Calculated properties

According to RPBE, a 3-atom Zn cluster on bare ZrN(100) (lowest form found, unreacted with the surface) (remark: the same calculation in r2SCAN+rVV10 missed its lab check) has an island binding energy per atom with respect to well-separated adatoms (> 0 if bound) of 0.17 eV, an energy per metal atom referenced to the bulk phase of the metal of 0.44 eV and a per-atom atomisation energy of the adsorbed cluster into gas-phase atoms, leaving the clean slab of 0.30 eV.